When the band of the symmetric C-H stretch of CH3 bonded to Si (3 modes per cell) at the reacting site after the step O-H* + SiMe3Cl → O-SiMe3* + HCl on hydroxylated monoclinic HfO2(-111), with 2.3 terminal OH and 2.3 bridging OH per nm² (1.3 nm² cell) is calculated with PBEsol (remark: the product may have lower forms), the mean length of the stretching bonds is 1.106 Å. When the band of the Si-I stretch of I bonded to Si (mixed with the skeletal bend at SiH2 bonded to I and O; one mode per cell) at the reacting site after the step O-H* + SiH2I2 → O-SiH2I* + HI on a-SiO2 with 4.1 surface OH sites per nm² (simulation cell of 1.5 nm²) is calculated with r2SCAN+rVV10 (remark: one small patch, and a learned potential made the glass; the product may have lower forms), the mean length of the stretching bonds is 2.461 Å and the Cartesian force constant between the bond's two atoms (along the bond) is 8.5 eV/Å². When the band of the symmetric Si-H stretch of SiH3 bonded to Si (one mode per cell) at the reacting site before the step SiH3* → SiH* + H2(g) (at two bonded surface atoms (Si-SiH3 and Si-H)) on otherwise H-covered Si(110) (1.3 nm² cell) is calculated with PBEsol, the mean length of the stretching bonds is 1.501 Å. We ran PBEsol on the band of the Al-N stretch of NH2 bonded to Al (mixed with the motion of the slab's own bonds; one mode per cell) on AlN(10-10), with one NH2 on each top Al and one H on each top N (0.9 nm² cell) and found that its mean length of the stretching bonds is 1.843 Å. We ran r2SCAN+rVV10 on the band of the Al-F stretch of F bonded to Al (mixed with the motion of the slab's own bonds; the higher in wavenumber of 2 such; one mode per cell) on fluorinated α-Al2O3(1-102), with 8.2 terminal F and 8.2 bridging F per nm² (simulation cell of 1.2 nm²) and found that its mean length of the stretching bonds is 1.625 Å and its Cartesian force constant between the bond's two atoms (along the bond) is 31.3 eV/Å². We ran PBEsol on the band of the antisymmetric C-H stretch of CH3 bonded to Si (6 modes per cell) at the reacting site after the step Si-H* + SiMe3(NMe2) → Si-SiMe3* + HNMe2 on (0001)-oriented SiC (4H polytype) with one hydrogen atom bonded to each uppermost silicon atom (simulation cell of 1.0 nm²) (remark: the product may have lower forms) and found that its mean length of the stretching bonds is 1.102 Å. When the band of the antisymmetric Si-H stretch of SiH2 bonded to I and N (one mode per cell) at the reacting site after the step N-H* + SiH2I2 → N-SiH2I* + HI on (0001)-oriented β-Si3N4 with 6.0 NH2 and 6.0 NH surface species per nm² (simulation cell of 1.5 nm²) is calculated with r2SCAN+rVV10 (remark: the product may have lower forms), the mean length of the stretching bonds is 1.479 Å and the Cartesian force constant between the bond's two atoms (along the bond) is 17.0 eV/Å². When the band of the P-P stretch of PH2 bonded to P (mixed with the motion of the slab's own bonds; one mode per cell) at the reacting site after the step PH3(g) + H* → PH2* + H2(g) (at a surface P atom; with one H on each dimer) on H-covered In0.5Ga0.5P(001)-2×2 (simulation cell of 1.3 nm²) is calculated with r2SCAN+rVV10 (remark: the product may have lower forms), the mean length of the stretching bonds is 2.186 Å, the Cartesian force constant between the bond's two atoms (along the bond) is 9.8 eV/Å² and the share of the named motion in the band is 77 %. We ran rev-vdW-DF2 on the band of the Hf-O stretch of O bonded to Hf and three Mg (mixed with the skeletal bend at Mg bonded to six O; bend of OH bonded to three Mg; one mode per cell) at the reacting site after the step O-H* + HfCl4 → O-HfCl3* + HCl on hydroxylated MgO(111), with 13.1 bridging OH per nm² (simulation cell of 0.9 nm²) (remark: the product may have lower forms) and found that its mean length of the stretching bonds is 1.938 Å. We ran r2SCAN+rVV10 on the band of the antisymmetric N-H stretch of weakly hydrogen-bonded NH2 bonded to Ga (6 modes per cell) on GaN(10-10), with one NH2 on each top Ga and one H on each top N (1.0 nm² cell) and found that its mean length of the stretching bonds is 1.017 Å and its Cartesian force constant between the bond's two atoms (along the bond) is 40.3 eV/Å². When the band of the Si-Si stretch of SiH bonded to two Cl and Si (mixed with the motion of the slab's own bonds; symmetric Si-Cl stretch of Cl bonded to Si; one mode per cell) at the reacting site after the step SiH2Cl2(g) → SiHCl2* + H* (at the two atoms of one dimer (bare Si and bare Si)) on clean Si0.25Ge0.75(001)-2×1 (2.5 nm² cell) is calculated with PBEsol (remark: the product may have lower forms), the mean length of the stretching bonds is 2.326 Å. When the band of the Si-H stretch of SiH2 bonded to two Ge (4 modes per cell) at the reacting site before the step H* + H* → H2(g) (with both atoms from the first of two neighbouring top atoms that aren't dimerised (SiH-H and SiH-H); each site atom also has an outer H) on H-covered Ge(001)-2×1, with its top layer of Si (simulation cell of 2.6 nm²) is calculated with r2SCAN+rVV10, the mean length of the stretching bonds is 1.490 Å and the Cartesian force constant between the bond's two atoms (along the bond) is 16.2 eV/Å².